DFT results

## Bi3 Sb1 Te6 (#166), interstitial As, an ordered alloy
HSE06 results
As–Te nearest-neighbour bond length for charge +3: 2.86 Å
As–Te nearest-neighbour bond length for charge +1: 2.61 Å
As–Te nearest-neighbour bond length for charge -1: 2.53 Å

## Cd1 Mg3 Te4 (#215), As replacing Cd, an ordered alloy
DD-RSH-CAM results
As–Te nearest-neighbour bond length for charge +1: 2.75 Å
off-center displacement of As (charge state +1): 0.01 Å
As–Te nearest-neighbour bond length for charge 0: 2.77 Å
off-center displacement of As (charge state 0): 0.65 Å
As–Te nearest-neighbour bond length for charge -1: 2.79 Å
off-center displacement of As (charge state -1): 1.14 Å